Simulation summary

formula; space group; functional; volume [Å³ per atom]
ScRu2Ga; Fm-3m; r2SCAN meta-GGA; 15